| Compound | Symmetry | Functional | Remark | Hole conductivity effective mass (directional harmonic mean) [m_e] |
|---|---|---|---|---|
| TiPBr | P3m1 | LDA | doubtful | 1.508 |